We ran r2SCAN+rVV10 on an unsupported (001) nanosheet of 3 cation layers taken from the Pbcn polymorph of TiO2 (isostructural with α-PbO2) (indexed on a 4.5 × 5.5 × 4.9 Å cell, bare) (remark: not checked against measurements) and found that its mean nearest-neighbor cation–anion distance in cation layer 1 from the surface (two-face average) is 1.886 Å and its mean nearest-neighbor cation–anion distance in cation layer 2 from the surface (two-face average) is 1.942 Å. When the reaction [C7H17NO2Si]H* + MoO2Cl2 → [C7H17NO2Si]MoO2Cl* + HCl at a full inhibitor layer of (3-aminopropyl)triethoxysilane (bound by APTES + H* → SiC7H18NO2* + C2H6O; 1.4 per nm²), less one molecule per cell, on a-SiO2 slab with 4.1 surface OH per nm² (1.45 nm² cell) is calculated with r2SCAN+rVV10 (remark: one patch of a glass that a learned potential made; the slab has a lower form), the reacting H–Cl bond distance at the saddle point is 1.43 Å, the reacting Mo–N bond distance at the saddle point is 2.02 Å, the reacting N–H bond distance at the saddle point is 1.47 Å and the reacting Mo–Cl bond distance at the saddle point is 3.53 Å. When a Ga atom (bonded to 5 O; 3.84 Å from the defect) at interstitial H (charge -1; as a hydroxyl; nearest metals Zn at 2.4 Å, Zn at 2.4 Å, Ga at 2.5 Å, In at 2.9 Å and Ga at 2.9 Å) in low-density amorphous InGaZnO4 (5.53 g/cm³) is calculated with HSE06 on r2SCAN geometries (remark: such values missed their lab check; a learned potential made the glass; metals trap two of the electrons, and in HSE06 such forms are almost never as stable as charge +1; includes a lasting rearrangement of the glass), the NQCC C_Q for Ga-71 is 13.3 MHz. When the symmetric Σ9 [1-10] tilt grain boundary with (221) boundary plane in fcc Ag is calculated with r2SCAN (remark: not checked against measurements), the work of separation of the interface is 1.58 J/m2. We ran optB88-vdW//rev-vdW-DF2 on the reaction 2 MoOCl4(g) + 7 SiH2Cl2(g) → MoSi2(s) + MoO2Cl2(g) + 5 SiCl4(g) + 7 H2(g) (remark: this method missed its lab check, putting depositions too far uphill) and found that its reaction energy (electronic) is -4.68 eV, its reaction free energy ΔG(T = 200 °C, pi = 1 bar for each gas) is -6.25 eV, its reaction free energy ΔG(T = 300 °C, pi = 1 bar for each gas) is -6.51 eV and its reaction free energy ΔG(T = 400 °C, pi = 1 bar for each gas) is -6.79 eV. We ran r2SCAN+rVV10//rev-vdW-DF2 on NH3 on Mo(110) with preadsorbed ethylbenzene (1.1 molecules/nm²) (1.75 nm² cell, PhEt: ethylbenzene) (remark: the same calculation in rev-vdW-DF2 missed its lab check on clean surfaces) and found that its adsorption energy ΔE_ads (exothermic negative) is -1.10 eV. When interstitial C near the interface of SiO2 on 4H-SiC(11-20) (6.4 Å into the 4H-SiC from interface 1, bonded to 1 C + 2 Si at charge +2, bonded to 1 C + 3 Si at charge -2) is calculated with TASK (remark: one site in one model; the same calculation in HSE06 missed its lab check), the effective correlation energy U_eff at charge state +1 is 0.52 eV, the effective correlation energy U_eff at charge state 0 is 0.78 eV and the effective correlation energy U_eff at charge state -1 is 0.33 eV. When the gas-phase dissociative electron attachment e⁻ + Ga(allyl)2 → Ga(allyl) + allyl⁻ is calculated with CCSD(T)//ωB97X-D3(BJ) (remark: not checked against measurements), the 0 K thermochemical threshold energy is 0.17 eV. We ran harmonic transition-state theory on RPBE//rev-vdW-DF2 on the reaction CO2* → CO* + O* on Rh(211) (remark: the reactant is unbound in this method, so this means little) and found that its log10 k_fwd (s⁻¹) at 200 °C is 7.3, its log10 k_fwd (s⁻¹) at 300 °C is 8.3 and its log10 k_fwd (s⁻¹) at 400 °C is 9.1. When aqueous [Hf(OH)3(H2O)4]⁺ (pentagonal bipyramidal, singlet) is calculated with ωB97M-V/SMD//B3LYP-D4 with no outer waters, the IAO charge on Hf is 1.71 e, the average net charge per water ligand from IAO population analysis is 0.19 e, the average intrinsic atomic orbital (IAO) charge per OH ligand is -0.49 e and the most positive H atomic charge (IAO) is 0.442 e. We ran r2SCAN+rVV10 on the reaction Mo(NMe2)4 → C8H23MoN4* + H* (by C-H scission; Mo(NMe2)4 = tetrakis(dimethylamido)molybdenum) on bare Ru(0001) (1.01 nm² cell) (remark: not checked against measurements) and found that its reaction energy from the separated reactants to the adsorbed products is -5.03 eV. When gaseous SiOCl⁺ (singlet, cation of: chlorooxosilicon) is calculated with ωB97X-D3(BJ), the harmonic vibrational frequency of mode 1 of 4 (ascending order) is 212 1/cm, the harmonic vibrational frequency of mode 2 of 4 (ascending order) is 212 1/cm, the harmonic vibrational frequency of mode 3 of 4 (ascending order) is 622 1/cm and the harmonic vibrational frequency of mode 4 of 4 (ascending order) is 1383 1/cm.